First-principles data

According to B2GP-PLYP-D3(BJ)//ωB97X-D3(BJ), the gas-phase dissociative electron attachment e⁻ + IrOF4 → IrOF3⁻ + F (remark: not checked against measurements; a ground state's spin is unsure) has a thermodynamic energy threshold E_thr at 0 K of -1.37 eV.